orthorhombic KCd2F5 (potassium cadmium fluoride) [Immm]
functional: GGA-PBEsol
electron band mass: 0.46 m₀